ωB97M-V//r2SCAN+rVV10 predicts that the etch step (*O)2Si(OH)2 + HF(g) + HF(g) → (*O)2SiF(OH) + HF(g) + H2O(g) (HF replacing OH, with a second HF as the proton's relay) on α-quartz SiO2(0001) with 9.7 geminal silanols per nm² (1.44 nm² cell) (remark: r2SCAN+rVV10 missed its lab check on barriers) has an energy barrier from the adsorbed state of 0.73 eV, an apparent activation barrier relative to the separated reactants of -0.10 eV, a reverse activation barrier relative to the adsorbed products of 1.05 eV and an overall energy barrier, desorption included (largest energy rise from any state to any later state) of 1.06 eV. RPBE//r2SCAN+rVV10 predicts that the reaction GeH4(g) → GeH3* + H* (dissociative adsorption) at the two atoms of one dimer (bare Si and bare Si) on clean Si₀.₅Ge₀.₅(001)-(2×1) strained to Si (−2.0%) (surface cell area 2.36 nm²) (remark: r2SCAN+rVV10 missed its lab check on barriers; one random arrangement of the alloy) has an energy barrier measured from the adsorbed state of 0.36 eV, a relative energy of the transition state (zero = separated reactants) of 0.46 eV, a reverse activation barrier Ea(rev) of 2.12 eV and an Ea,overall (largest energy increase from any state to a later one) of 0.46 eV.